Calculated properties

Within PBEsol on r2SCAN geometries, dissolved Cu in Pd2Si (P-62m) (rich limits set by the pure elements or spontaneous vacancies, ignoring other compounds) (remark: the same calculation in r2SCAN missed its lab check) is found to have an equilibrium activation energy for diffusion by the Pd vacancy mechanism, relative to its most stable site (Pd-rich limit) of 3.81 eV and an equilibrium activation energy for diffusion by the Pd vacancy mechanism, relative to its most stable site (Si-rich limit) of 1.52 eV.